compound	space group	system	functional	remark	result	measured
chalcopyrite ZnGeAs$_{2}$	I$\bar{4}$2d	(110) facet, slab thickness = 8.1 Å	DFT (PBEsol)	-	surface energy γ 0.71 J m-2	-
Hg3Zn3Se3Te2S	P31m	-	r²SCANh	-	theoretical E$_{gap}$ 0.83 eV	-
TaSTe	R3m	-	r2SCAN meta-GGA	-	density of states within about 0.2 eV of the Fermi energy 0.678 states/eV per atom; Fermi-surface average of v$_{F}$ 4.159 10⁵ m/s	-
Ti2SeS	Imm2	(100) surface, 8.2 Å film	rVV10	-	density of states within about 0.2 eV of the Fermi energy 0.845 states/eV per atom	-
SrSi$_{2}$	I4$_{1}$/amd	-	DFT-LDA	-	lattice constant a 4.357 Å; lattice parameter c 13.63 Å; calculated density 3.690 g/cm³; ⟨d$_{NN}$⟩ 2.584 Å; average bond length from Sr to its 12 closest atoms 3.238 Å	a = 4.438, c = 13.83 Å (α-ThSi2 type), density = 3.51 g/cm³ (α-ThSi2 type, high-pressure high-temperature synthesised form, X-ray diffraction)
In2S3	R-3c	(0001) surface, 11.7 Å film	HSE06+D3(BJ)	-	theoretical E$_{gap}$ 1.72 eV	bulk In2S3 (I41/amd): band gap = 2.1 eV
YbMg2SbBi	P3m1	-	SevenNet-0 (machine-learned potential)	-	elastic stiffness constant C$_{44}$ 15.88 GPa; Poisson's ratio (Voigt–Reuss–Hill average) 0.312	-
Ta2ZrN3	P-62m	(10-10) surface, 9.2 Å film	PET-OMAD-S (machine-learned potential)	-	surface energy γ 2.95 J m-2	-
Cd$_{2}$PI	R3m	(11$\bar{2}$0) facet, slab thickness = 8.7 Å	HSE06@PBE	-	valence band maximum below the vacuum level 5.77 eV	-
RuCuAg	I4mm	(100) surface, 5.2 Å film	DFT (PBEsol)	-	⟨d$_{NN}$⟩ 2.432 Å; z$_{max}$ − z$_{min}$ of the slab's atomic positions 3.808 Å; minimum nearest-neighbour distance 2.270 Å	-
Pb5S4Se	R-3m	(11-20) surface, 8.4 Å film	MS2	doubtful: it includes the strain energy of another functional's geometry	surface energy γ 0.35 J m-2	-
TaNbCN	R3m	(11-20) surface, 6.3 Å film	DFT (PBE)	-	density of states within about 0.2 eV of the Fermi energy 0.555 states/eV per atom	-
In$_{5}$GaP$_{6}$	P31m	(10$\bar{1}$0) facet, slab thickness = 6.2 Å	HSE06@PBE	-	valence band maximum below the vacuum level 5.81 eV	-
WSSe	-	sheet	revPBE	doubtful	electron affinity (EA) 3.15 eV	-
ordered PtCuTe$_{1.5}$S$_{0.5}$	I4/mmm	-	DFT (PBE)	doubtful: it includes the strain energy of another functional's geometry	ΔH$_{f}$ 0.00 eV/atom	-
rutile TiO2	P42/mnm	P substituting for O, 1 in 16	PBE+U	-	maximum spin magnetic moment on a single atom 0.629 Bohr magnetons	-